| formula | case | method | remark | result |
|---|---|---|---|---|
| amorphous In-Ga-Zn oxide (In:Ga:Zn = 1:3:2) | O atom (bonded to 1 In and 2 Ga; 2.91 Å from the defect) at an O vacancy holding two H (charge +2; as one H on metal and a hydroxyl; the missing O was bonded to 2 Ga and 1 Zn; nearest metals Ga at 1.9 Å, Ga at 2.0 Å, Zn at 2.9 Å, Ga at 3.3 Å and Ga at 3.3 Å) | HSE06 on r2SCAN geometries | such values missed their lab check; a learned potential made the glass | quadrupole coupling C_Q of ¹⁷O 5.79 MHz |
| low-density amorphous structure of InGaZnO4 at 4.75 grams per cubic centimetre | O atom (bonded to 1 In, 1 Ga and 1 Zn; 3.42 Å from the defect) at interstitial H (charge -1; as H on metal; nearest metals Zn at 1.7 Å, In at 1.9 Å, In at 3.4 Å, Zn at 3.5 Å and Ga at 3.5 Å) | HSE06 on r2SCAN geometries | such values missed their lab check; a learned potential made the glass; usually not the lowest form at this charge; includes a lasting rearrangement of the glass | quadrupole coupling C_Q of ¹⁷O 4.85 MHz |
| amorphous Ga2O3 (a-Ga2O3) | O atom (bonded to 2 Ga; to 3 Ga without the defect; 3.13 Å from the defect) at an O vacancy (charge 0; the missing O was bonded to 3 Ga; nearest metals Ga at 1.6 Å, Ga at 1.6 Å, Ga at 1.9 Å, Ga at 3.4 Å and Ga at 3.5 Å) | HSE06 on r2SCAN geometries | such values missed their lab check; a learned potential made the glass | quadrupole coupling C_Q of ¹⁷O -5.64 MHz |
| amorphous oxide with a metal composition of In:Ga:Zn = 1:3:6 | O atom (bonded to 1 Ga and 3 Zn; 3.10 Å from the defect) at an O vacancy holding two H (charge 0; as two H on metals; the missing O was bonded to 1 Ga and 3 Zn; nearest metals Zn at 2.0 Å, Zn at 2.1 Å, Ga at 2.6 Å, Zn at 2.8 Å and Zn at 3.3 Å) | HSE06 on r2SCAN geometries | such values missed their lab check; a learned potential made the glass | quadrupole coupling C_Q of ¹⁷O 3.39 MHz |
| amorphous indium zinc oxide with an atomic In:Zn ratio of 1:3 | O atom (bonded to 1 In and 3 Zn at 1.97 to 2.21 Å), quenched structure 1, no defects | r2SCAN with semicore states | such values missed their lab check; a learned potential made the glass | quadrupole coupling C_Q of ¹⁷O 3.15 MHz |
| amorphous indium zinc oxide with an atomic In:Zn ratio of 1:1 | O atom (bonded to 2 In and 2 Zn at 1.95 to 2.23 Å), quenched structure 3, no defects | DFT-r2SCAN | such values missed their lab check; a learned potential made the glass | quadrupole coupling C_Q of ¹⁷O -2.33 MHz; field-gradient asymmetry η 0.74 |
| amorphous indium gallium oxide with an atomic In:Ga ratio of 1:1 | O atom (bonded to 4 In at 2.10 to 2.25 Å), quenched structure 1, no defects | LAK on r2SCAN geometries | such values missed their lab check; a learned potential made the glass | quadrupole coupling C_Q of ¹⁷O -1.82 MHz |
| amorphous indium zinc oxide with an atomic In:Zn ratio of 1:2 | O atom (bonded to 2 In and 1 Zn; to 3 In and 1 Zn without the defect; 3.95 Å from the defect) at interstitial H (charge -1; as a hydroxyl; nearest metals Zn at 2.5 Å, Zn at 2.5 Å, Zn at 2.7 Å, In at 2.9 Å and Zn at 3.1 Å) | HSE06 on r2SCAN geometries | such values missed their lab check; a learned potential made the glass; it may ionize in a larger cell; metals trap two of the electrons, and in HSE06 such forms are almost never as stable as charge +1; includes a lasting rearrangement of the glass | quadrupole coupling C_Q of ¹⁷O 4.27 MHz |
| amorphous In-Ga-Zn oxide (In:Ga:Zn = 3:1:2) | O atom (bonded to 2 In and 1 Zn; to 3 In and 1 Zn without the defect; 3.89 Å from the defect) at interstitial H (charge +1; as a hydroxyl; nearest metals In at 2.6 Å, In at 2.7 Å, In at 2.8 Å, Ga at 2.8 Å and In at 2.9 Å) | LAK on r2SCAN geometries | such values missed their lab check; a learned potential made the glass | quadrupole coupling C_Q of ¹⁷O 3.63 MHz |
| amorphous In-Ga-Zn oxide (In:Ga:Zn = 5:1:6) | O atom (bonded to 2 In and 2 Zn at 1.98 to 2.18 Å), defect-free, quenched sample 4 | DFT-r2SCAN | such values missed their lab check; a learned potential made the glass | quadrupole coupling C_Q of ¹⁷O 3.48 MHz; field-gradient asymmetry η 0.14 |
| amorphous oxide with a metal composition of In:Ga:Zn = 10:1:1 | O atom (bonded to 3 In and 1 Ga; 2.79 Å from the defect) at an O vacancy holding one H (charge -1; as H on metal; the missing O was bonded to 2 In and 1 Ga; nearest metals Ga at 2.0 Å, In at 2.7 Å, In at 3.0 Å, In at 3.1 Å and In at 3.4 Å) | LAK on r2SCAN geometries | such values missed their lab check; a learned potential made the glass; it may ionize in a larger cell; metals trap two of the electrons, and in HSE06 such forms are almost never as stable as charge +1; includes a lasting rearrangement of the glass | quadrupole coupling C_Q of ¹⁷O -1.90 MHz |
| amorphous indium gallium oxide with an atomic In:Ga ratio of 1:2 | O atom (bonded to 3 Ga; 3.90 Å from the defect) at interstitial H (charge +1; as a hydroxyl; nearest metals Ga at 2.5 Å, Ga at 2.5 Å, Ga at 2.7 Å, Ga at 3.3 Å and Ga at 3.5 Å) | LAK on r2SCAN geometries | such values missed their lab check; a learned potential made the glass | quadrupole coupling C_Q of ¹⁷O 4.49 MHz |
| amorphous oxide with a metal composition of In:Ga:Zn = 2:2:1 | O atom (bonded to 1 In, 1 Ga and 1 Zn; to 2 In and 1 Ga without the defect; 3.59 Å from the defect) at interstitial H (charge -1; as a hydroxyl; nearest metals Ga at 2.4 Å, In at 2.6 Å, In at 2.6 Å, In at 2.6 Å and In at 2.9 Å) | HSE06 on r2SCAN geometries | such values missed their lab check; a learned potential made the glass; it may ionize in a larger cell; metals trap two of the electrons, and in HSE06 such forms are almost never as stable as charge +1 | quadrupole coupling C_Q of ¹⁷O 5.20 MHz |
| amorphous In-Ga-Zn oxide (In:Ga:Zn = 4:2:3) | O atom (bonded to 4 In; to 3 In and 1 Zn without the defect; 3.71 Å from the defect) at an O vacancy holding one H (charge +1; as H on metal; the missing O was bonded to 2 In and 2 Ga; nearest metals Ga at 1.8 Å, Ga at 2.1 Å, In at 2.5 Å, In at 2.5 Å and Zn at 3.2 Å) | LAK on r2SCAN geometries | such values missed their lab check; a learned potential made the glass | quadrupole coupling C_Q of ¹⁷O -2.28 MHz |
| amorphous In-Zn oxide (In:Zn = 1:5) | O atom (bonded to 1 In and 3 Zn; 2.89 Å from the defect) (the lower in coupling of 2 such) at an O vacancy holding one H (charge +1; as H on metal; the missing O was bonded to 1 In and 4 Zn; nearest metals Zn at 1.8 Å, Zn at 2.2 Å, In at 2.2 Å, Zn at 2.6 Å and Zn at 2.7 Å) | DFT-r2SCAN | such values missed their lab check; a learned potential made the glass | quadrupole coupling C_Q of ¹⁷O -2.64 MHz; field-gradient asymmetry η 0.36 |
| amorphous In-Ga-Zn oxide (In:Ga:Zn = 5:1:3) | O atom (bonded to 3 In and 1 Zn; 3.38 Å from the defect) at interstitial H (charge +1; as a hydroxyl; nearest metals Zn at 2.2 Å, Ga at 2.5 Å, In at 2.7 Å, In at 2.7 Å and In at 2.7 Å) | HSE06 on r2SCAN geometries | such values missed their lab check; a learned potential made the glass; the structure isn't a minimum in HSE06 | quadrupole coupling C_Q of ¹⁷O 2.14 MHz |
| amorphous oxide with a metal composition of In:Ga:Zn = 1:2:1 | O atom (bonded to 2 In and 2 Ga; to 1 In and 2 Ga without the defect; 2.58 Å from the defect) at interstitial H (charge -1; as H on metal; nearest metals Ga at 1.6 Å, Ga at 2.4 Å, Ga at 2.7 Å, Ga at 2.8 Å and Zn at 3.4 Å) | HSE06 on r2SCAN geometries | such values missed their lab check; a learned potential made the glass; usually not the lowest form at this charge | quadrupole coupling C_Q of ¹⁷O -3.89 MHz |
| amorphous indium gallium oxide with an atomic In:Ga ratio of 1:5 | O atom (bonded to 3 Ga; 1.90 Å from the defect) at interstitial H (charge +1; as a hydroxyl; nearest metals Ga at 2.4 Å, Ga at 2.5 Å, In at 2.7 Å, Ga at 2.8 Å and Ga at 3.0 Å) | DFT-r2SCAN | such values missed their lab check; a learned potential made the glass | quadrupole coupling C_Q of ¹⁷O 4.50 MHz; field-gradient asymmetry η 0.48 |
| amorphous indium gallium oxide with an atomic In:Ga ratio of 3:1 | O atom (bonded to 3 In; 1.78 Å from the defect) at interstitial H (charge +1; as a hydroxyl; nearest metals In at 2.5 Å, In at 2.6 Å, In at 2.8 Å, In at 2.9 Å and In at 2.9 Å) | DFT-r2SCAN | such values missed their lab check; a learned potential made the glass | quadrupole coupling C_Q of ¹⁷O 3.40 MHz; field-gradient asymmetry η 0.28 |
| amorphous indium zinc oxide with an atomic In:Zn ratio of 2:1 | O atom (bonded to 3 In at 2.09 to 2.14 Å), quenched structure 2, no defects | HSE06 on r2SCAN geometries | such values missed their lab check; a learned potential made the glass | quadrupole coupling C_Q of ¹⁷O 5.90 MHz |
| amorphous oxide with a metal composition of In:Ga:Zn = 2:1:1 | O atom (bonded to 1 In and 2 Ga at 1.83 to 2.12 Å), quenched structure 4, no defects | DFT-r2SCAN | such values missed their lab check; a learned potential made the glass | quadrupole coupling C_Q of ¹⁷O 3.95 MHz; field-gradient asymmetry η 0.65 |
| amorphous In2O3 (a-In2O3) | O atom (bonded to 4 In; 3.18 Å from the defect) at an O vacancy (charge +2; the missing O was bonded to 4 In; nearest metals In at 2.1 Å, In at 2.2 Å, In at 2.9 Å, In at 3.0 Å and In at 3.9 Å) | DFT-r2SCAN | such values missed their lab check; a learned potential made the glass | quadrupole coupling C_Q of ¹⁷O -3.37 MHz; field-gradient asymmetry η 0.43 |
| amorphous Ga-Zn oxide (Ga:Zn = 1:1) | O atom (bonded to 4 Zn at 1.93 to 2.01 Å), defect-free, quenched sample 2 | r2SCAN with semicore states | such values missed their lab check; a learned potential made the glass | quadrupole coupling C_Q of ¹⁷O 1.71 MHz |
| amorphous oxide with a metal composition of In:Ga:Zn = 1:1:4 | O atom (bonded to 2 In, 1 Ga and 1 Zn at 1.90 to 2.36 Å), quenched structure 4, no defects | HSE06 on r2SCAN geometries | such values missed their lab check; a learned potential made the glass | quadrupole coupling C_Q of ¹⁷O -2.96 MHz |